First-principles data

compound; symmetry; system; theory; remark; result; measured
Ge1 Sb2 Se4; R-3m; neutral selenium interstitial, supercell of 28 atoms; BLYP; -; density of states within about 0.4 eV of the Fermi energy 0.421 states/eV per atom; -
cubic SrNbO3; -; -; DFT (LDA); -; "density of states within about 0.4 eV of the Fermi energy 0.243 states/eV per atom; isotropic shear modulus μ (Hill approximation) 96.08 GPa; Hill-averaged Young's modulus 250.1 GPa; elastic stiffness c11 430.1 GPa; elastic stiffness c12 99.42 GPa; elastic stiffness c44 65.72 GPa"; -
Hf3ZrN4; Imm2; Bi substituting for Hf (site 2 of 2), 16.7% Bi; DFT-PBEsol; -; density of states within about 0.4 eV of the Fermi energy 0.272 states/eV per atom; -
FeCo3Ni4B4; Amm2; -; vdW-DF-cx; -; "density of states within about 0.4 eV of the Fermi energy 0.863 states/eV per atom; near-E_F spin polarization -26.32 %; highest spin moment of any atom 2.233 Bohr magnetons"; -
Al1 In5 N2 Sb4; Pm; neutral antimony monovacancy (site 1 of 4), supercell of 24 atoms; DFT (LDA); -; density of states within about 0.4 eV of the Fermi energy 0.267 states/eV per atom; -
antiperovskite Sc3SnC; -; neutral tin monovacancy, supercell of 35 atoms; LAK; -; density of states within about 0.4 eV of the Fermi energy 0.551 states/eV per atom; -
Hf1 N3 Ta1 Zr1; P3m1; oxygen at the nitrogen position (next to 3 Hf and 3 Zr), 16.7% O doping; DFT-PBE; -; density of states within about 0.4 eV of the Fermi energy 0.361 states/eV per atom; -
C1 Hf1 N3 Ti3; R3m; neutral titanium-on-hafnium antisite, supercell of 32 atoms; PW91; -; density of states within about 0.4 eV of the Fermi energy 0.376 states/eV per atom; -
rock-salt ZrN; Fm-3m; C substituting for N, 25% C; LAK; -; density of states within about 0.4 eV of the Fermi energy 0.280 states/eV per atom; -
Cu1 Fe1 Ir4 Se8; F-43m; neutral selenium monovacancy (next to 1 Cu and 3 Ir), supercell of 28 atoms; DFT (LDA); not the ground state; "density of states within about 0.4 eV of the Fermi energy 0.544 states/eV per atom; near-E_F spin polarization -26.59 %; net spin magnetization integrated over the cell 7.303 Bohr magnetons; highest spin moment of any atom 3.182 Bohr magnetons"; -
Si3C2Ge; I-4m2; N substituting for C, 1 in 10; DFT (LDA); -; density of states within about 0.4 eV of the Fermi energy 0.211 states/eV per atom; -
Cr1 Fe1 Te2; P3m1; indium at the iron position (site 3 of 3), 16.7% In doping; DFT-PBE; -; "density of states within about 0.4 eV of the Fermi energy 0.719 states/eV per atom; near-E_F spin polarization 21.54 %; net spin magnetization integrated over the cell 25.22 Bohr magnetons; highest spin moment of any atom 3.380 Bohr magnetons"; -
Cu1 Hg3 S4; Pmm2; gallium at the mercury position (site 2 of 2), 8.33% Ga doping; PBE+D3(BJ); doubtful: the average over energy may be far from the value at the Fermi level itself, and can even change the other way; density of states within about 0.4 eV of the Fermi energy 0.314 states/eV per atom; -
Bi7 Pt4 Sb1; R3; neutral platinum-on-bismuth antisite (site 3 of 3), supercell of 24 atoms; DFT-PBEsol; -; density of states within about 0.4 eV of the Fermi energy 0.428 states/eV per atom; -
HfFeGe; P31m; neutral Ge vacancy (next to 6 Fe and 3 Hf), 27-atom cell; DFT-r2SCAN; -; "density of states within about 0.4 eV of the Fermi energy 0.568 states/eV per atom; near-E_F spin polarization -33.63 %; net spin magnetization integrated over the cell 16.8 Bohr magnetons; highest spin moment of any atom 2.291 Bohr magnetons"; -
selenium; Pm-3m; -; LAK; -; density of states within about 0.4 eV of the Fermi energy 0.512 states/eV per atom; -
Mo3 Nb1 S8; Pmm2; -; DFT (LDA); -; density of states within about 0.4 eV of the Fermi energy 0.240 states/eV per atom; -
Hf2CSn MAX phase; -; neutral hafnium monovacancy, supercell of 32 atoms; DFT-r2SCAN; -; density of states within about 0.4 eV of the Fermi energy 0.292 states/eV per atom; -
Au3 In1 Pd1 Sn3; Pm; antimony at the tin position (next to 3 Au, 2 Pd and 2 Sn), 8.33% Sb doping; DFT-PBEsol; doubtful: the cells may differ in a second way, such as a distortion that only some of them made, so their differences needn't come from the stated change; density of states within about 0.4 eV of the Fermi energy 0.365 states/eV per atom; -
Hf1 S1 Te1; P-6m2; chlorine at the sulfur position, site fraction 1/8; vdW-DF2; -; density of states within about 0.4 eV of the Fermi energy 0.578 states/eV per atom; -
C1 In2 O1; R3m; nitrogen at the oxygen position, site fraction 1/7; DFT-PBE; -; density of states within about 0.4 eV of the Fermi energy 0.179 states/eV per atom; -
C1 Hf3 N4 Nb2; R-3m; neutral nitrogen monovacancy (next to 3 Hf and 3 Nb), supercell of 40 atoms; DFT-r2SCAN; -; density of states within about 0.4 eV of the Fermi energy 0.311 states/eV per atom; -
Ni2GeSi; Pmc21; -; DFT-PBE; -; density of states within about 0.4 eV of the Fermi energy 0.290 states/eV per atom; -
Ag1 Al3; Cmmm; indium at the aluminum position (next to 4 Ag and 8 Al), site fraction 1/24; BLYP; -; density of states within about 0.4 eV of the Fermi energy 0.334 states/eV per atom; -
C15 Au2Bi; -; -; DFT-PBEsol; doubtful; density of states within about 0.4 eV of the Fermi energy 0.217 states/eV per atom; -
Mo1 S4 Ti1; P-6m2; iodine at the sulfur position (next to 3 Mo), site fraction 1/16; r2SCAN+rVV10; doubtful; density of states within about 0.4 eV of the Fermi energy 0.225 states/eV per atom; -
Al4 Cu1 Pt1; I422; -; RPBE; -; density of states within about 0.4 eV of the Fermi energy 0.360 states/eV per atom; -
vanadium aluminum carbide MAX phase; P63/mmc; neutral aluminum monovacancy, supercell of 32 atoms; DFT-PBEsol; -; density of states within about 0.4 eV of the Fermi energy 0.623 states/eV per atom; -
Ni3Fe; P4/mmm; under +2.4% of biaxial strain in the (001) plane; DFT (LDA); -; "density of states within about 0.4 eV of the Fermi energy 0.829 states/eV per atom; near-E_F spin polarization -59.85 %; highest spin moment of any atom 3.012 Bohr magnetons"; unstrained Ni3Fe (Cu3Au type (L1_2), Pm-3m): ordered moment 2.97 μB (for Fe, 298 K, neutron diffraction and magnetization)
Nb2C; P-3m1; N substituting for C, 1 in 9; DFT-PBE; -; density of states within about 0.4 eV of the Fermi energy 0.472 states/eV per atom; -
Hf1 Mo1 N2; P-6m2; -; DFT-r2SCAN; -; density of states within about 0.4 eV of the Fermi energy 0.511 states/eV per atom; -
hexagonal close-packed zinc; -; (10-11)-oriented surface, 8.3-Å-thick slab; DFT-PBE; -; density of states within about 0.4 eV of the Fermi energy 0.278 states/eV per atom; -